| compound | space group | case | functional | result |
|---|---|---|---|---|
| Heusler Ni2MnSn | Fm-3m | (110) surface, 4.2 Å film | LDA | density of states within about 0.2 eV of the Fermi energy 0.777 states/eV per atom; spin polarization near E_F -14.75 %; largest local spin magnetic moment μ_spin 4.044 μB |
| ordered Ta0.5Nb0.5C (10-10) surface | R-3m | thickness t = 5.5 Å | GGA-PBE | density of states within about 0.2 eV of the Fermi energy 0.366 states/eV per atom |
| orthorhombic molybdenum hemicarbide (010) surface | - | thickness t = 12.1 Å | revPBE | density of states within about 0.2 eV of the Fermi energy 0.656 states/eV per atom |
| Ta2NbGe6 (001) surface | C222 | thickness t = 6.8 Å | GGA-PBEsol | density of states within about 0.2 eV of the Fermi energy 0.951 states/eV per atom |
| FeB-type TiSi | Pnma | (100) surface, 13.1 Å film | r²SCAN | density of states within about 0.2 eV of the Fermi energy 0.479 states/eV per atom |
| NiCu2Al | P3m1 | - | GGA-PBE | density of states within about 0.2 eV of the Fermi energy 0.468 states/eV per atom; mean carrier speed at the Fermi energy 4.981 10⁵ m/s; Voigt–Reuss–Hill shear modulus 54.09 GPa; Hill-averaged Young's modulus 143.1 GPa; C11 195.7 GPa; C12 107.7 GPa |
| Sc3CoC4 (010) surface | Immm | thickness t = 10.7 Å | GGA-PBEsol | density of states within about 0.2 eV of the Fermi energy 0.525 states/eV per atom |
| fluorite-type Al2Cu | Fm-3m | (110) surface, 12.3 Å film | r²SCAN | density of states within about 0.2 eV of the Fermi energy 0.385 states/eV per atom |